{"formula": "one platinum atom on an unsupported 1T-phase TiS2 monolayer with one sulfur vacancy on the upper side", "case": "initial adsorption site, atom arriving from below", "xc": "r2SCAN+rVV10", "remark": "the spin state depends on the k-mesh", "Pt magnetic moment (Hirshfeld) [μB]": 0.00, "total spin moment M_tot [μB]": 1.03}
{"formula": "Pt single atom on free-standing 1L 1H-MoS2 with an opposite-face S divacancy at minimum separation, at 6% biaxial tensile strain", "case": "at its energetically most favourable site", "xc": "r2SCAN+rVV10", "remark": "the spin state depends on the k-mesh", "Pt magnetic moment (Hirshfeld) [μB]": 0.02, "total spin moment M_tot [μB]": 2}